{"compound": "Ti5GeSi2", "space_group": "Cmcm", "method": "r²SCAN", "ρ(300 K) [uOhm cm]": 51.0}
{"compound": "monoclinic Sc4ZrN4", "space_group": "C2/m", "method": "r²SCAN", "ρ(300 K) [uOhm cm]": 18.6}
{"compound": "tetragonal BaMg2Sn2", "space_group": "P4/nmm", "method": "r²SCAN", "ρ(300 K) [uOhm cm]": 53.9}
{"compound": "zirconium thallium carbide MAX phase", "method": "PBEsol", "ρ(300 K) [uOhm cm]": 13.7}
{"compound": "orthorhombic Zr4AlN2", "space_group": "Cmcm", "method": "r²SCAN", "ρ(300 K) [uOhm cm]": 41.4}
{"compound": "monoclinic Ho2IrCu", "space_group": "P2_1/m", "method": "r²SCAN", "ρ(300 K) [uOhm cm]": 36.7}
{"compound": "hexagonal CaGaGe", "space_group": "P6_3/mmc", "method": "r²SCAN", "ρ(300 K) [uOhm cm]": 107.7}
{"compound": "hexagonal Y3Rh2Au3", "space_group": "P-62m", "method": "r²SCAN", "ρ(300 K) [uOhm cm]": 29.2}
{"compound": "hexagonal Tb2RhAl3", "space_group": "P6_3/mmc", "method": "r²SCAN", "ρ(300 K) [uOhm cm]": 57.4}
{"compound": "hexagonal Ba2CuZn", "space_group": "P6_3/mmc", "method": "r²SCAN", "ρ(300 K) [uOhm cm]": 48.2}
{"compound": "tetragonal Sc2BC2", "space_group": "I4/mmm", "method": "r²SCAN", "ρ(300 K) [uOhm cm]": 20.3}
{"compound": "Ti2CuSi4", "space_group": "Cmcm", "method": "r²SCAN", "ρ(300 K) [uOhm cm]": 30.4}